Calculated properties

Compound; Symmetry; System; Functional; Remark; Result
hydroxylated α-cristobalite SiO2(101) with 4.9 single silanols per nm²; -; "reaction O-VCl3* + H2O → O-VCl2(OH)* + HCl (co-reactant's ligand exchange; following O-H* + VCl4 → O-VCl3* + HCl; the grafted V is bonded to one O and one OH of the surface), 1.63 nm² supercell"; rev-vdW-DF2//r2SCAN+rVV10; r2SCAN+rVV10 missed its lab check on barriers; "barrier height referenced to the adsorbed state 0.67 eV; ETS − E(separated reactants) -0.29 eV; energy barrier of the reverse surface reaction, from adsorbed products 0.13 eV; overall kinetic barrier for reaction and desorption (largest cumulative climb between any state and a later one) 1.00 eV"
InAl3As4; P-43m; Pt on Al's site, an ordered alloy; DD-RSH-CAM; -; emission linewidth at 300 K for electron capture by the 0 charge state 0.23 eV
amorphous In-Ga-Zn oxide (In:Ga:Zn = 3:1:1); -; "H atom (of a hydroxyl; nearest O at 0.979 and 2.14 Å; its O has Ga at 1.90 Å (which has 4 O), In at 2.25 Å (6 O)) at interstitial H (charge -1; as a hydroxyl; nearest metals Ga at 2.5 Å, In at 2.6 Å, In at 2.6 Å, Ga at 2.6 Å and In at 3.1 Å)"; HSE06 on r2SCAN geometries; "such values missed their lab check, which had only other elements; a learned potential made the glass; metals trap two of the electrons, and in HSE06 such forms are almost never as stable as charge +1"; "C_Q (e²qQ/h) of ²H 0.255 MHz; quadrupolar asymmetry parameter ηQ 0.07"
amorphous InGaZnO4 with 6.9 × 10¹⁴ OH groups/cm²; -; reaction O-H* + AlEt3 → O-AlEt2* + C2H6 (first ligand exchange), cell area 1.16 nm²; r2SCAN+rVV10; one patch of a glass that a learned potential made; "calculated electronic gap of the thin slab model with its surface states prior to the reaction step 1.87 eV; calculated transition-state bandgap of the thin slab with surface states included 1.37 eV; calculated thin-slab band gap with surface states for the product surface after any gaseous product has desorbed 1.14 eV"
ordered Mg0.5Zn0.5Se; P-4m2, #115; Pd interstitial (Pd_i), ordered alloy; DD-RSH-CAM; "a lower state may be missing; this method missed its lab check on levels"; "zero-phonon line energy E_ZPL for capture of an electron by the defect with charge +1 2.35 eV; relaxation energy E_rel (electron capture, initial charge +1) 0.88 eV; emission peak energy for radiative electron capture in charge state +1 1.47 eV; emission linewidth at 300 K for electron capture by the +1 charge state 0.51 eV"
sapphire (Al2O3); -; Al-site Cr (Cr_Al), charge -1, spin 2, about C1 symmetry, nucleus: O with 3 Al at 1.79 to 1.91 Å and 1 Cr at 2.04 Å, 2.04 Å from the atom with the most spin; PBEsol on HSE06 geometries; -; "a_iso(¹⁷O) -7.75 MHz; anisotropic ¹⁷O hyperfine coupling constant b (A∥ = a + 2b) -0.88 MHz; ¹⁷O CQ 2.16 MHz; net unpaired spin inside the atomic Voronoi polyhedron 0.085 electrons"
amorphous In-Ga-Zn oxide (In:Ga:Zn = 2:1:3); -; "O atom (bonded to 4 In; 3.23 Å from the defect) at an O vacancy (charge +2; the missing O was bonded to 3 In and 1 Ga; nearest metals In at 2.2 Å, In at 2.3 Å, In at 2.5 Å, Ga at 2.6 Å and Ga at 3.1 Å)"; LAK on r2SCAN geometries; "such values missed their lab check; a learned potential made the glass; the sign means little, as η is near 1"; NQCC C_Q for ¹⁷O 2.78 MHz
aminated m-HfO2(001) with 3.8 bridging NH2/nm² and 3.8 bridging OH/nm²; -; As atom (bonded to 3 H, and to Hf of the surface) of intact adsorbed AsH3, adsorbed at a surface density of 0.95 × 10¹⁴ per cm²; HSE06 ΔSCF on r2SCAN+rVV10 geometries; "not checked against measurements; the surface is metastable, as it has a lower form"; XPS chemical shift of As 3d5/2 vs. As bonded to 3 H in AsH3(g) -1.04 eV
diffusion of the pair of substitutional Cu and a vacancy on Ti sites along the Σ11 (113)[1-10] symmetric tilt grain boundary in rock-salt TiN; -; -; r2SCAN; not checked against measurements; defect formation energy at the boundary minus that of the same defect in bulk TiN -2.09 eV
TaN; P-6m2, #187; Os impurity, chemical potentials bounded by the elemental phases or spontaneous vacancy formation, competing compounds not considered; r2SCAN; this method missed its lab check; "activation energy for Ta-vacancy-mediated diffusion at equilibrium under Ta-rich conditions, referenced to the most stable site 6.02 eV; activation energy for Ta-vacancy-mediated diffusion at equilibrium under N-rich conditions, referenced to the most stable site 3.36 eV"
Ir(111), with a quarter layer of O in fcc hollows (2×2); -; "band of the skeletal bend at CH bonded to two C and Ir (the 4th highest in wavenumber of 4 such; 2 modes per cell) at the reacting site after the step RuCp2 → Ru(C5H5)* + C5H5*, 1.0 nm² surface cell"; PBEsol; "such values missed their lab check in r2SCAN+rVV10; the product may have lower forms"; harmonic band position averaged over modes with intensities as weights 418 cm-1
In-Ga-Zn oxide (amorphous, 2:1:2 metal atomic ratio); -; "Zn atom (bonded to 4 O; 3.88 Å from the defect) at interstitial H (charge -1; as a hydroxyl; nearest metals Zn at 2.6 Å, Zn at 2.7 Å, In at 2.7 Å, Ga at 3.0 Å and Zn at 3.2 Å)"; r2SCAN; "not checked against measurements; a learned potential made the glass; it may ionize in a larger cell; metals trap two of the electrons, and in HSE06 such forms are almost never as stable as charge +1; includes a lasting rearrangement of the glass; without the cell's charged background, about 0.2 eV higher per unit of positive charge; with the core hole its sign may differ"; "initial-state Zn 1s core-level binding energy shift relative to the Zn average in the defect-free film 0.50 eV; Zn 1s BE shift (initial state only, same atom, defective minus pristine) 0.23 eV"
hydrogen-covered GaN(000-1); -; reaction AlCH3(g) + H* → AlH(CH3)* (insertion in a surface bond) at a surface N atom, 0.75 ML H coverage, 1.05 nm² surface cell; RPBE//r2SCAN+rVV10; not checked against measurements; "ΔE_ads before reaction (negative if bound) -0.92 eV; E_rxn (product vs. separated reactants) -2.10 eV"
bare (10-10) face of AlN; -; "surface Al atom (bonded to 3 N, and to O of the adsorbate; level with the adsorbate-free surface's top heavy atom; Al-N 1.83 to 1.94 Å, Al-adsorbate O 1.90 Å) beside intact adsorbed CoCp(CO)2, adsorbed at a surface density of 1.08 × 10¹⁴ per cm²"; r2SCAN ΔSCF on r2SCAN+rVV10 geometries; its lab check passed, but had no case like this; "Al 2p3/2 binding energy shift relative to the substrate peak 1.35 eV; Al 2p3/2 initial-state shift vs. the substrate line 1.24 eV; Al 2p3/2 final-state shift vs. the substrate line 0.11 eV"
aqueous cleavage of the Ge-Ge bond of Ge(OH)-Ge at a corner of a ten-atom cage cut from germanium and capped with H, as on a (111) face (a cluster model of germanium) by water; -; associative route in pure H₂O, 3 explicit waters in addition to the reactants; ωB97M-V/SMD//B3LYP-D4; "this method missed its lab check; ωB97M-V's barriers for Ge and SiGe are far above those from measured etch rates"; "ΔE‡_elec(gas) contribution to ΔG‡ (25 °C) 103.1 kJ mol⁻¹; continuum solvation contribution to the Gibbs energy of activation at 25 °C -10.3 kJ mol⁻¹; ΔZPE term of the free-energy barrier ΔG‡ at 25 °C 0.5 kJ mol⁻¹; thermal contribution to the activation enthalpy (excluding zero-point energy) at 25 °C -0.6 kJ mol⁻¹; −TΔS‡ at 25 °C 46.8 kJ mol⁻¹"
bare Ru(0001); -; band of the symmetric Ru-F stretch of F bonded to three Ru (2 modes per cell) at the reacting site after the step WF5* → WF4* + F* (earlier: WF6 dissociates at its bond to F), 1.0 nm² cell; rev-vdW-DF2; "not checked against measurements; the product may have lower forms"; integrated IR absorption intensity per cell, polarised along the surface normal 8.4 km/mol
SiOₓ (amorphous, x = 1.75, cell formula Si40O70); -; one HF molecule, at one cell's bottleneck, in a ring of 7 Si and 5 O atoms, centred 2 Å from the nearest atom of the undisturbed glass, closest contact H to O 1.42 Å, at the transition state; r2SCAN+rVV10; the glass is a bond-switching model; "ω_harm of the guest (highest mode, fixed host) 3010 cm-1; 2nd highest harmonic vibrational wavenumber of the guest in the rigid glass 980 cm-1; 3rd highest harmonic normal-mode frequency of the gas species with the glass network fixed 790 cm-1; 4th highest harmonic frequency from the guest-only partial Hessian 390 cm-1; 5th highest harmonic frequency from the guest-only partial Hessian 200 cm-1"
(0001) face of beta-Si3N4 carrying 6.0 NH2 sites and 6.0 NH sites per nm²; -; "band of the Mo-N stretch of N bonded to two C and Mo (mixed with the skeletal bend at Mo bonded to four N; the higher in wavenumber of 2 such; one mode per cell) at the reacting site after the step N-H* + Mo(NtBu)2(NMe2)2 → N-Mo(NtBu)2(NMe2)* + HNMe2, 1.5 nm² surface cell"; PBEsol; "not checked against measurements; the product may have lower forms; rough, from few k-points"; in-plane infrared intensity Ix + Iy per cell 100 km/mol
GeSe2 (amorphous); -; reaction Se-Se + HCl → Se-Cl + H-Se of one molecule with one Se-Se bond, at one 2.34 Å bond picked for a low transition state and for a low product, with the attacked Se bonded to 1 Se and 1 Ge, and the leaving Se to 1 Se and 1 Ge at an angle of 101° to the bond; r2SCAN on r2SCAN+rVV10 geometries; "barely checked against measurements; a learned potential made the glass; other bonds change too; probably about 0.2 eV too low, to judge by coupled cluster on molecules; the highest of 2 saddles; the attacked bond doesn't fully break"; reaction barrier measured from the molecule's most stable state beside the bond 1.41 eV
gas-phase dissociative ionization e⁻ + Cu(thd)2 → Cu(thd) + thd⁺ (rearranged) + 2 e⁻; -; thd: 2,2,6,6-tetramethyl-3,5-heptanedionato; B2GP-PLYP-D3(BJ)//ωB97X-D3(BJ); not checked against measurements; 0 K thermochemical limit for the reaction 8.79 eV
reaction Co(tmeda)Cl2* → Co(CH3N(CH3)CH2CHN(CH3)CH3)Cl2* + H* on Co(0001); -; tmeda: tetramethylethylenediamine; harmonic transition-state theory on RPBE//rev-vdW-DF2; "the barrier may be far too high, as the path may not begin at the reactant's lowest pose; it probably has a faster way to split; further bonds break past the saddle"; "log10 of the reverse rate constant in s⁻¹ at 300 °C, per site at unit coverages -3.8; log10 of the probability of reaction per surface impingement from the gas at 300 °C -29.0"
dissociation of adsorbed CH3CH(CH3)N into adsorbed CH3C(CH3)N and H on Ni/Si-terminated NiSi(010) (b < a < c setting); -; -; RPBE//rev-vdW-DF2; -; activation energy from the adsorbed reactant 1.08 eV
wurtzite ZnO; -; Zn-site Ag neighboring O-site N (Ag_Zn–N_O), charge 0, C1 symmetry, atom: the defect's N, with 3 Zn and 1 Ag as neighbours; PBEsol at r2SCAN's lattice; -; ωE (stiffest axis, all other atoms clamped, 72-site cell, 1 k-point) 545 cm-1
4H-SiC; P63mc; S on C's site next to interstitial C, on the hexagonal site of C, net spin 0 μB at charge +2 and 1 μB at charge +1; r2SCAN; "it has rearranged away from the named sites; the pair isn't bound at some charges; such energies were too low in their lab check"; "photon energy of vertical emission on electron capture at charge +2, if radiative 1.21 eV; E_abs for hole photoemission to the valence band from q = +2 (vertical) 1.39 eV"
polar orthorhombic (Pca21) ZrO2; -; clamped to the polar phase's (011) plane at -1% biaxial strain, in its own lowest orientation; r2SCAN+rVV10; not checked against measurements; "shortest pseudocubic lattice parameter 5.063 angstrom; median of the three pseudocubic lattice parameters 5.077 angstrom; length of the longest pseudocubic cell edge 5.218 angstrom"
fluorinated bixbyite In2O3(111) with 3.4 F/nm²; -; reaction In(NH2)* + F* + NH3(g) → In(NH2)2* + HF(g) at a top In atom (originally bonded to 3 O and 3 F), 1.78 nm² supercell; r2SCAN+rVV10; not checked against measurements; reaction energy of ligand uptake 0.84 eV
zinc-blende Si0.5Ge0.5; F-43m, #216; Si-site B neighboring a vacancy on the Si sublattice (B_Si–V_Si), ordered alloy, total magnetic moment 1 μB for q = 0 and 2 μB for q = -1; HISS + one-dimensional multiphonon theory with HSE06 coupling; "the spin is unsure; from an extrapolated curve; other routes probably dominate; such values missed their lab check badly, and real capture can be far faster"; direct multiphonon hole capture cross-section at 300 K, charge state -1 2e-18 cm²
amorphous In-Ga-Zn oxide (In:Ga:Zn = 4:1:1); -; "Ga atom (bonded to 4 O; 3.37 Å from the defect) at an O vacancy (charge 0; the missing O was bonded to 4 In; nearest metals In at 2.0 Å, In at 2.1 Å, In at 2.5 Å, In at 2.7 Å and Ga at 3.4 Å)"; r2SCAN; "not checked against measurements; a learned potential made the glass; with the core hole its sign may differ"; "initial-state Ga 1s core-level binding energy shift relative to the Ga average in the defect-free film -0.25 eV; Ga 1s BE shift (initial state only, same atom, defective minus pristine) -0.10 eV"
amorphous La2Hf2O7; -; reaction Hf-O + H2O → Hf-OH + H-O of one molecule with one Hf-O bond, at one 2.03 Å bond picked for a low transition state, with the attacked Hf bonded to 6 O, and the leaving O to 1 Hf and 3 La at angles of 87°, 95° and 96° to the bond; PBE0-D3(BJ) on r2SCAN+rVV10 geometries; "the same calculation in r2SCAN+rVV10 missed its lab check on reaction energies; a learned potential made the glass; other bonds change too; the search is unsure in glasses with a metal; the molecule falls apart with no barrier; the attacked bond doesn't fully break; the energy may include a settling of the glass"; energy of the product minus that of the free molecule plus the empty glass -0.57 eV
a-Ga2O3; -; "O atom (bonded to 3 Ga; 3.19 Å from the defect) at an O vacancy holding one H (charge -1; as H on metal; the missing O was bonded to 3 Ga; nearest metals Ga at 1.5 Å, Ga at 1.7 Å, Ga at 2.0 Å, Ga at 3.1 Å and Ga at 3.3 Å)"; HSE06 on r2SCAN geometries; "such values missed their lab check; a learned potential made the glass; metals trap two of the electrons"; NQCC C_Q for ¹⁷O 6.00 MHz
regular O atom (as a self-trapping site) near the interface of SiO2 on the polar faces of 4H-SiC (model 3); -; d = 1.1 Å into a-SiO2 from interface 1, 4H-SiC(0001) Si face / a-SiO2, 2 Si nearest neighbors; TASK; "one site in one model; shallow levels aren't counted"; energetically favoured defect charge q throughout the energy gap of 4H-SiC 0.00 e
rutile GeO2, clean (110) surface; -; ordered monolayer of the carboxylic acid C9H18O2 (R-COOH → RCOO* + H*, R = octyl, H* on a surface anion); rev-vdW-DF2; "this kind of calculation missed its lab check; sensitive to the slab's thickness; at one density or more, protons moved, so the layer isn't quite the equation's product"; most stable coverage by energy per molecule (among 2.8, 3.74 and 4.2) 3.74 molecules/nm²